Computed values

crystal	system	method	remark	intrinsic atomic orbital charge summed over the explicit outer waters [e]
aqueous [Ce(NCS)(H2O)7]²⁺	dodecahedral, doublet, ligand bound by 1 N; ligand, in any protonation state: thiocyanate	ωB97M-V/SMD//B3LYP-D4 with 12 explicit outer waters	-	0.49
[Sr(C3H2O4)(H2O)7](aq)	square antiprismatic, singlet, ligand bound by 1 carboxyl O; ligand, in any protonation state: malonate	ωB97M-V/SMD//B3LYP-D4 with 12 explicit outer waters	-	0.05
[Cr(NH3)(H2O)5]²⁺(aq)	octahedral, quintet	ωB97M-V/SMD//B3LYP-D4 with 12 explicit outer waters	-	0.52
[Zr(C3H2O4)(OH)(H2O)4]⁺ dissolved in water	pentagonal bipyramidal, singlet, ligand bound by 2 carboxyl O; ligand, in any protonation state: malonate	ωB97M-V/SMD//B3LYP-D4 with 12 explicit outer waters	-	0.40
[Ce(P2O7)(H2O)6]− in water	square antiprismatic, doublet, ligand bound by 2 phosphoryl O; ligand, in any protonation state: pyrophosphate	ωB97M-V/SMD//B3LYP-D4 with 12 explicit outer waters	-	-0.18
[Y(H3SiO4)2(H2O)6]⁺ dissolved in water	dodecahedral, singlet, ligand bound by 2 O, protonated at O ×6; ligand, in any protonation state: silicate	ωB97M-V/SMD//B3LYP-D4 with 12 explicit outer waters	-	0.43
[Cu(C2H4NO2)2(H2O)2](aq)	octahedral, doublet, ligand bound by 2 amine N and 2 carboxyl O; ligand, in any protonation state: glycinate	ωB97M-V/SMD//B3LYP-D4 with 12 explicit outer waters	-	-0.03
[Sn(HSO4)(H2O)4]⁺ dissolved in water	roughly square pyramidal, singlet, ligand bound by 1 sulfuryl O, protonated at sulfuryl O; ligand, in any protonation state: sulfate	ωB97M-V/SMD//B3LYP-D4 with 12 explicit outer waters	-	0.47
[Y(SO4)(OH)(H2O)6](aq)	dodecahedral, singlet, ligand bound by 1 sulfuryl O; ligand, in any protonation state: sulfate	ωB97M-V/SMD//B3LYP-D4 with 12 explicit outer waters	-	0.06
[Hf(C6H5O)(OH)(H2O)6]²⁺(aq)	dodecahedral, singlet, ligand bound by 1 phenolic O; ligand, in any protonation state: phenolate	ωB97M-V/SMD//B3LYP-D4 with 12 explicit outer waters	-	0.62
aqueous [Co(CH2N5)2(OH)(H2O)]⁻	tetrahedral, quartet, ligand bound by 2 ring N; ligand, in any protonation state: 5-aminotetrazolate	ωB97M-V/SMD//B3LYP-D4 with 12 explicit outer waters	-	-0.32
[In(C10H13N2O8)(H2O)](aq)	capped trigonal prismatic, singlet, ligand bound by 2 amine N and 4 carboxyl O, protonated at carboxyl O; ligand, in any protonation state: ethylenediaminetetraacetate	ωB97M-V/SMD//B3LYP-D4 with 12 explicit outer waters	-	0.05
[Ag(C3H3N2)2]− in water	linear, singlet, ligand bound by 2 ring N; ligand, in any protonation state: pyrazole	ωB97M-V/SMD//B3LYP-D4 with 12 explicit outer waters	-	-0.36
aqueous [WF3(OH)2(H2O)]⁻	octahedral, triplet	ωB97M-V/SMD//B3LYP-D4 with 12 explicit outer waters	a species may have a lower form	-0.16
[Ti(C10H14N2O8)(H2O)2]²⁺(aq)	dodecahedral, singlet, ligand bound by 2 amine N and 4 carboxyl O, protonated at carboxyl O ×2; ligand, in any protonation state: ethylenediaminetetraacetate	ωB97M-V/SMD//B3LYP-D4 with 12 explicit outer waters	a species often fell apart among outer waters	0.62